First-principles data

r²SCAN run on ordered HfZrCSe₀.₅S₀.₅ in P3m1, P3m1 ordered phase, 37% dissimilar pairs finished: density of states within about 0.4 eV of the Fermi level = 0.207 states/eV per atom, energy relative to the P-6m2 order with 32% unlike pairs = 0.118 meV/atom